Simulation summary

Fe2Mn3Ni (C2/m); PET-OMat-S (machine-learned potential) (remark: not the ground state); VRH shear modulus G: 116.5 GPa; E_VRH: 264.4 GPa; Poisson's ratio from the Hill-averaged bulk and shear moduli: 0.135; polycrystalline longitudinal elastic wave velocity v_l: 5.639 km s⁻¹; polycrystalline transverse sound velocity: 3.665 km s⁻¹; elastic-constant Debye temperature T_D: 543.1 K
La4C3 (I-43d); DFT (r2SCAN); formation energy from the elements: -0.15 eV per atom